Relaxed structures from a DFT study of an O vacancy near the interface of HfO2/SiO2 on Si(110)

They can include metastable forms and reference structures, such as a clean host or a free molecule. Learned potentials proposed many of the starting structures, and made any amorphous part.

A periodic cell (H4Hf34O129Si122), relaxed in HSE06:
289
Lattice="10.8885 0 0 0 11.549 0 -0.6497 0.8591 35.8661" pbc="T T T"
Si 2.398 5.859 0.198
Si 8.024 6.01 0.321
Si 1.175 7.916 0.337
Si 6.718 7.987 0.297
Si 2.548 9.869 0.261
Si 6.769 3.973 0.386
Si 7.907 10.053 0.368
Si 2.595 2.148 0.5
Si 8.116 2.061 0.55
Si 1.241 0.235 0.582
Si 6.505 0.397 0.551
Si 1.112 3.95 0.585
Si 3.928 5.972 2.109
Si 5.308 7.917 2.214
Si 3.892 9.81 2.242
Si 5.356 4.077 2.304
Si 9.344 5.991 2.31
Si 10.726 7.93 2.307
Si 9.332 9.867 2.297
Si 5.186 0.217 2.43
Si 3.935 2.189 2.41
Si 10.774 0.181 2.475
Si 9.444 2.109 2.454
Si 10.7 4.067 2.493
Si 2.593 5.997 4.143
Si 8.013 6.007 4.243
Si 1.193 7.905 4.231
Si 6.62 7.902 4.191
Si 2.575 9.806 4.221
Si 7.997 9.819 4.239
Si 1.252 0.195 4.331
Si 6.644 0.196 4.274
Si 7.99 2.13 4.292
Si 2.545 2.169 4.299
Si 6.666 4.083 4.253
Si 1.211 4.1 4.356
Si 3.916 5.989 6.122
Si 5.283 7.901 6.124
Si 5.284 0.212 6.182
Si 10.725 0.203 6.186
Si 3.938 2.149 6.185
Si 9.372 2.141 6.214
Si 5.289 4.074 6.156
Si 9.365 6 6.173
Si 10.745 7.907 6.173
Si 3.941 9.825 6.152
Si 9.36 9.822 6.172
Si 10.727 4.079 6.275
Si 1.233 0.205 8.053
Si 6.633 0.221 8.104
Si 2.577 2.143 8.103
Si 8.007 2.145 8.143
Si 6.641 4.064 8.08
Si 2.582 5.975 8.097
Si 7.993 5.995 8.075
Si 1.236 7.916 8.082
Si 6.612 7.9 8.055
Si 2.593 9.835 8.092
Si 7.974 9.822 8.091
Si 1.214 4.061 8.207
Si 9.423 6.005 9.936
Si 10.7 11.743 9.887
Si 5.308 4.04 10.017
Si -0.135 7.93 9.982
Si 5.254 7.896 9.979
Si 9.357 9.829 9.996
Si 5.273 11.772 10.025
Si 9.41 2.137 10.058
Si 3.887 2.157 10.055
Si 3.917 5.942 10.061
Si 3.918 9.841 10.062
Si -0.156 4.087 10.159
Si 6.863 4.029 11.801
Si 8.109 5.991 11.831
Si 6.733 7.879 11.787
Si 1.117 11.754 11.773
Si 2.345 2.199 11.877
Si 1.243 7.88 11.886
Si 6.683 11.775 11.901
Si 8.116 2.074 12.025
Si 2.546 5.954 12.023
Si 8.055 9.83 11.967
Si 2.512 9.859 11.988
Si 1.018 4.104 12.257
Si 5.373 4.099 13.51
Si 5.142 0.434 13.633
Si 3.834 2.345 13.595
Si 5.399 8.004 13.664
Si 4.101 9.909 13.748
Si -0.132 11.769 13.723
Si 4.088 6.011 13.812
Si -0.074 7.773 13.79
Si 9.269 6.002 13.862
Si 9.522 9.712 13.869
Si 9.212 1.947 14.175
Si 10.441 4.039 14.413
O 1.248 0.407 14.668
H 5.815 0.724 14.9
H 8.251 6.303 14.903
O 6.38 8.33 14.935
O 3.297 2.799 15.12
O 5.66 3.945 15.17
O 0.869 7.696 15.171
O 3.545 5.477 15.307
O 8.758 9.363 15.294
O 8.213 1.476 15.42
O 3.857 9.629 15.367
Si 4.148 4.025 15.835
Si 7.271 9.234 15.919
O 6.815 10.785 16.085
O 0.511 10.084 16.199
Si 1.288 11.495 16.203
Si 0.946 8.566 16.521
Si 7.582 0.568 16.627
Si -0.286 4.44 16.918
Si 3.448 9.857 16.89
O 2.728 11.31 16.894
O 0.48 0.98 17.074
O 9.238 5.294 17.247
O 2.414 8.634 17.198
O 7.161 8.501 17.335
O 4.11 3.873 17.414
O 6.501 1.387 17.533
O -0.103 8.072 17.614
O 8.75 11.612 17.631
O 10.376 3.093 17.804
O 0.88 5.221 17.764
O 4.52 9.881 18.102
Si 0.433 1.92 18.355
Si 8.566 5.719 18.631
O 6.975 5.879 18.626
O 1.892 2.316 18.953
Si 6.49 1.781 19.111
O 8.935 7.3 19.064
Hf 6.825 7.934 19.156
Si 10.432 7.973 19.164
O 7.257 3.161 19.326
Hf 3.628 3.701 19.307
Si 1.126 5.446 19.381
Hf 9.108 11.119 19.482
O -0.172 1.07 19.636
O 2.707 5.464 19.587
O 4.748 7.886 19.673
Si 4.207 9.462 19.658
O 4.991 2.022 19.763
O 0.516 6.893 19.849
O 10.346 9.4 19.931
O 7.696 9.61 19.881
O 7.256 0.602 19.968
O 8.932 4.98 20.026
O 2.718 9.795 20.121
O 0.473 4.297 20.319
O 4.956 4.827 20.489
Hf 6.943 4.561 20.691
O 5.218 10.1 20.743
Hf 1.579 1.47 21.034
O 6.698 6.737 21.004
O 2.968 2.941 21.098
Hf 4.527 6.68 21.459
O 9.022 11.272 21.517
Hf 6.902 10.751 21.597
Hf 10.074 4.632 21.834
O 3.139 12.031 21.776
Hf 4.56 2.093 21.951
O 6.348 3.078 22.045
O 3.094 7.974 22.022
O 0.698 11.192 21.951
O 9.541 7.45 22.066
Hf 2.469 10.003 22.128
Hf 9.985 9.431 22.211
O 8.066 5.023 22.471
O 7.793 9.207 22.603
O 5.634 12.005 22.607
O 9.418 2.871 22.652
O 0.987 2.156 22.792
O 3.39 5.579 22.765
Hf 7.748 7.115 22.793
O 0.517 5.53 22.876
O 0.938 8.771 22.914
O 5.616 7.399 23.109
Hf 10.118 0.877 23.212
Hf 1.759 6.956 23.409
O 3.729 2.893 23.697
Hf 7.554 2.902 23.719
O 3.759 10.021 23.756
O 8.208 0.973 23.852
O 9.794 10.495 23.876
O 5.957 4.687 24.433
Hf 3.992 4.836 24.509
Hf 4.848 8.491 24.617
O 6.255 10.121 24.609
Hf 4.945 11.677 24.556
Hf 1.888 2.298 24.711
O 8.326 6.686 24.732
O 6.032 1.868 24.785
O 3.313 7.096 24.806
O 0.176 1.159 24.986
O 3.109 0.78 25.237
O 2.069 4.277 25.245
O 0.669 6.773 25.316
Hf 8.257 10.521 25.378
O 7.926 3.511 25.621
Hf 7.127 5.436 25.997
O 5.848 7.081 25.99
O 9.649 9.168 25.958
Hf 9.786 7.3 26.095
O 8.889 12.001 26.442
O 3.881 5.405 26.639
O 4.484 9.219 26.582
O 5.224 11.798 26.617
Hf 6.425 2.339 26.726
Hf 1.743 5.675 26.783
O 1.585 2.05 26.865
Hf -0.112 12.069 27.028
O 7.338 9.862 27.057
O 4.395 2.556 27.2
O 8.569 6.124 27.312
Hf 3.231 0.799 27.392
O 6.215 4.265 27.396
O 1.716 10.83 27.358
Hf 4.446 7.327 27.452
O 0.132 4.678 27.558
O 2.431 7.539 27.587
Hf 5.693 10.205 27.899
O -0.135 7.414 27.956
Hf 1.106 9.036 28.264
Hf 4.385 4.18 28.419
O 6.827 1.613 28.489
O -0.44 1.761 28.457
O 2.446 4.551 28.453
O -0.506 10.453 28.479
Hf 1.021 3.048 28.681
O 5.329 8.499 28.922
Hf 9.756 5.675 28.969
O 4.89 6.058 29.023
O 4.264 11.431 28.996
O 2.614 1.832 29.248
O 8.246 4.619 29.719
O 8.043 11.289 29.669
Si 9.514 10.652 29.844
Si 7.303 1.151 29.949
O 0.183 4.34 30.124
O 1.73 8.948 30.07
O 4.654 3.293 30.328
O 9.241 9.191 30.378
Hf 4.085 1.135 30.571
O 8.319 2.19 30.623
O 9.713 6.75 30.629
Hf 5.351 7.226 30.627
O 6.011 0.905 30.878
O -0.475 11.51 30.868
O 7.212 7.582 31.026
Si 8.16 3.741 31.062
Si 8.776 7.911 31.214
O 3.978 8.39 31.37
Si 2.387 8.487 31.493
O 0.418 2.324 31.647
Si 0.041 3.905 31.698
Si 5.18 4.049 31.719
O 4.833 5.598 31.698
O 6.777 3.9 31.867
O 1.781 7.051 31.928
Si -0.229 0.908 32.135
O 9.378 4.086 32.097
O 3.285 11.789 32.123
O 1.089 4.668 32.658
O 1.995 9.524 32.653
O 4.428 3.133 32.847
O 8.977 8.307 32.769
O 9.283 1.12 32.952
Si 2.276 11.035 33.136
O 0.855 11.79 33.108
Si 1.278 6.197 33.193
O -0.189 6.614 33.691
Si 9.576 7.675 34.105
Si 8.973 1.163 34.529
Si 4.365 3.086 34.474
O 2.261 6.408 34.487
O 2.737 10.941 34.7
O 8.421 6.896 34.92
O 8.186 11.347 34.931
O 5.044 1.718 35.032
O 8.162 2.503 34.959
O 2.825 3.095 34.965
O 5.129 4.431 34.982
O -0.626 8.83 35.008
H 5.17 8.813 34.971
O -0.494 1.261 35.249
H -0.493 4.633 35.323

A periodic cell (H4Hf34O129Si122, charge -2), relaxed in HSE06:
289
Lattice="10.8885 0 0 0 11.549 0 -0.6497 0.8591 35.8661" pbc="T T T"
Si 2.45 5.857 0.17
Si 8.064 5.998 0.311
Si 1.216 7.907 0.327
Si 6.771 7.982 0.267
Si 2.586 9.861 0.26
Si 7.965 10.042 0.347
Si 6.809 3.96 0.368
Si 6.554 0.38 0.523
Si 2.644 2.135 0.485
Si 8.156 2.05 0.534
Si 1.163 3.936 0.5
Si 1.28 0.23 0.568
Si 3.987 5.969 2.073
Si 5.367 7.913 2.184
Si 3.943 9.8 2.224
Si 5.409 4.071 2.283
Si 9.388 5.984 2.288
Si 10.776 7.919 2.293
Si 9.387 9.858 2.273
Si 5.241 0.204 2.399
Si 9.492 2.102 2.427
Si 3.993 2.179 2.383
Si 10.748 4.061 2.394
Si 10.823 0.175 2.459
Si 2.658 5.995 4.098
Si 6.704 0.184 4.239
Si 1.269 4.102 4.234
Si 6.724 4.076 4.234
Si 8.071 6 4.228
Si 1.252 7.895 4.212
Si 6.681 7.898 4.163
Si 2.631 9.799 4.205
Si 8.061 9.81 4.216
Si 1.315 0.194 4.308
Si 8.046 2.119 4.271
Si 2.605 2.168 4.267
Si 5.35 0.201 6.146
Si -0.089 4.07 6.135
Si 5.353 4.067 6.14
Si 3.982 5.987 6.084
Si 5.349 7.898 6.097
Si 4.001 9.817 6.135
Si 9.441 9.818 6.141
Si -0.086 0.2 6.17
Si 4.004 2.137 6.153
Si 9.441 2.135 6.183
Si 9.432 5.989 6.151
Si -0.074 7.896 6.159
Si 1.307 0.195 8.045
Si 1.28 4.044 8.024
Si 6.697 7.904 8.018
Si 6.713 0.211 8.06
Si 2.653 2.135 8.07
Si 8.083 2.139 8.122
Si 6.713 4.058 8.065
Si 2.656 5.957 8.055
Si 8.062 5.992 8.065
Si 1.305 7.898 8.075
Si 2.665 9.819 8.087
Si 8.058 9.818 8.053
Si -0.018 4.082 9.938
Si 9.499 5.969 9.92
Si -0.126 11.739 9.879
Si 3.959 2.143 10.038
Si 9.502 2.157 10.023
Si 5.388 4.03 10.01
Si 4.011 5.95 10.016
Si -0.072 7.906 9.978
Si 5.361 7.881 9.954
Si 9.432 9.814 9.968
Si 5.356 11.77 9.977
Si 4.01 9.83 10.055
Si 2.366 2.272 11.8
Si 6.958 4.011 11.803
Si 6.821 7.816 11.795
Si 1.177 11.786 11.774
Si 6.784 11.792 11.842
Si 2.592 5.921 11.903
Si 8.262 5.937 11.896
Si 1.312 7.872 11.889
Si 8.086 9.806 11.915
Si 8.251 2.079 12.043
Si 1.003 4.154 12.029
Si 2.559 9.87 11.962
Si 5.202 0.436 13.548
Si 3.865 2.34 13.532
Si 5.435 4.081 13.492
Si 5.411 7.97 13.639
Si 4.098 5.969 13.732
Si 4.148 9.915 13.722
Si -0.122 11.724 13.717
Si -0.045 7.729 13.785
Si 9.525 9.662 13.813
Si 9.449 5.829 13.948
Si 9.307 1.984 14.262
Si -0.21 3.917 14.687
O 1.267 11.742 14.682
H 5.887 0.724 14.813
H 8.378 6.28 14.89
O 6.345 8.287 14.964
O 3.369 2.736 15.093
O 5.688 3.944 15.166
O 3.556 5.445 15.244
O 0.863 7.853 15.197
O 8.73 9.362 15.252
O 8.227 1.401 15.424
O 3.883 9.728 15.364
Si 4.159 4.004 15.785
Si 7.259 9.214 15.896
O 6.785 10.755 16.126
Si 1.25 11.509 16.257
O 0.405 10.152 16.508
Si 7.574 0.541 16.622
Si 0.918 8.618 16.594
Si 3.448 9.902 16.879
O 0.504 1.162 16.973
Si 10.335 4.3 17
O 2.691 11.333 16.964
O 2.425 8.673 17.194
O 9.029 5.248 17.335
O 7.16 8.498 17.341
O 4.088 3.88 17.385
O 6.512 1.383 17.549
O -0.046 7.977 17.701
O 8.728 11.578 17.658
O 0.631 5.108 17.868
O 10.143 3.022 18.046
O 4.511 9.899 18.119
Si 0.362 1.92 18.362
Si 8.461 5.738 18.71
O 6.868 5.91 18.735
O 1.818 2.36 18.971
Si 6.471 1.791 19.115
O 8.865 7.319 19.096
Hf 6.761 7.974 19.142
Si 10.395 7.915 19.221
Hf 3.567 3.706 19.255
O 7.187 3.194 19.367
Si 0.983 5.342 19.43
Hf 9.1 11.09 19.485
O -0.13 0.949 19.615
O 2.575 5.401 19.56
O 4.68 7.897 19.69
Si 4.159 9.481 19.66
O 4.956 2.013 19.763
O 7.656 9.619 19.916
O 7.245 0.625 19.992
O 0.389 6.79 19.966
O 10.312 9.35 19.989
O 8.848 5.027 20.118
O 2.672 9.809 20.135
O 0.393 4.21 20.447
O 4.871 4.857 20.505
Hf 6.857 4.586 20.729
O 5.177 10.108 20.751
Hf 1.525 1.508 21.027
O 2.929 2.953 21.09
O 6.625 6.773 21.063
Hf 4.483 6.708 21.472
O 8.995 11.273 21.535
Hf 6.868 10.77 21.589
O 3.082 12.046 21.77
Hf 4.51 2.092 21.915
Hf 9.997 4.682 21.9
O 3.044 7.995 22.05
O 0.651 11.205 21.987
O 6.282 3.089 22.074
O 9.48 7.44 22.134
Hf 2.409 10.027 22.131
Hf 9.931 9.43 22.239
O 7.966 5.029 22.542
O 7.745 9.231 22.645
O 5.586 12.013 22.612
O 9.369 2.901 22.707
O 0.94 2.161 22.811
O 3.342 5.602 22.787
Hf 7.674 7.133 22.832
O 0.47 5.546 22.942
O 0.885 8.783 22.936
Hf 10.072 0.887 23.217
O 5.55 7.415 23.159
Hf 1.715 6.975 23.429
O 3.684 2.898 23.698
Hf 7.502 2.926 23.733
O 3.696 10.047 23.769
O 8.153 0.978 23.855
O 9.758 10.515 23.903
O 5.908 4.691 24.473
Hf 3.945 4.828 24.506
Hf 4.773 8.521 24.634
O 6.188 10.141 24.636
Hf 4.892 11.703 24.551
Hf 1.841 2.31 24.704
O 5.992 1.879 24.811
O 8.275 6.682 24.768
O 3.251 7.116 24.846
O 0.131 1.174 24.999
O 3.058 0.797 25.245
O 2.029 4.286 25.255
O 0.622 6.798 25.349
Hf 8.2 10.549 25.368
O 7.883 3.521 25.646
Hf 7.079 5.448 26.024
O 5.81 7.101 26.015
O 9.565 9.171 25.956
Hf 9.733 7.311 26.116
O 8.847 12.02 26.444
O 3.852 5.41 26.647
O 4.422 9.23 26.604
O 5.157 11.806 26.621
Hf 6.396 2.345 26.743
Hf 1.713 5.688 26.779
O 1.548 2.069 26.874
Hf -0.156 12.089 27.026
O 7.293 9.911 27.07
O 4.366 2.567 27.218
O 8.523 6.137 27.342
Hf 3.191 0.816 27.396
O 6.192 4.264 27.436
O 1.682 10.845 27.359
Hf 4.407 7.337 27.463
O 0.099 4.704 27.561
O 2.387 7.543 27.603
Hf 5.642 10.226 27.902
O -0.191 7.452 27.982
Hf 1.078 9.051 28.266
Hf 4.348 4.195 28.425
O 6.81 1.561 28.483
O -0.481 1.784 28.454
O 2.409 4.569 28.46
O 10.35 10.469 28.468
Hf 0.991 3.061 28.684
O 5.306 8.51 28.923
Hf 9.733 5.698 28.98
O 4.858 6.073 29.034
O 4.228 11.452 29.007
O 2.586 1.858 29.259
O 8.23 4.632 29.732
O 8.039 11.279 29.725
Si 9.521 10.665 29.856
Si 7.29 1.144 29.956
O 0.161 4.362 30.12
O 1.739 8.98 30.059
O 4.655 3.314 30.322
O 9.301 9.202 30.407
Hf 4.071 1.16 30.577
O 8.304 2.199 30.608
Hf 5.351 7.244 30.626
O 9.695 6.753 30.653
O -0.441 11.536 30.843
O 5.995 0.917 30.882
O 7.211 7.635 31
Si 8.159 3.744 31.067
Si 8.777 7.933 31.229
O 3.987 8.417 31.367
Si 2.394 8.502 31.477
O 0.438 2.341 31.624
Si 0.045 3.919 31.693
Si 5.186 4.059 31.719
O 4.851 5.612 31.701
O 6.781 3.904 31.878
O 1.804 7.051 31.878
Si -0.202 0.924 32.12
O 9.381 4.078 32.099
O 3.298 11.778 32.111
O 1.108 4.681 32.633
O 1.989 9.524 32.645
O 4.436 3.122 32.825
O 8.952 8.32 32.786
O 9.31 1.132 32.929
Si 2.291 11.031 33.134
O 0.882 11.803 33.087
Si 1.304 6.215 33.16
O -0.166 6.644 33.625
Si 9.6 7.681 34.101
O 2.296 6.434 34.436
Si 9.016 1.164 34.516
Si 4.406 3.065 34.46
O 2.764 10.935 34.685
O 8.204 2.504 34.934
O 2.867 3.064 34.938
O 8.474 6.867 34.913
H 5.232 8.815 34.931
O 8.237 11.342 34.9
O 5.101 1.697 34.99
O 5.174 4.412 34.95
O -0.587 8.831 34.992
O -0.444 1.261 35.218
H -0.371 4.611 35.182
